Simulation summary

TaNb5W6 [Cm, #8]; revPBE (remark: doubtful: it includes the strain energy of another functional's geometry); energy of mixing from NbW and TaW in the Amm2 structure -0.474 meV/atom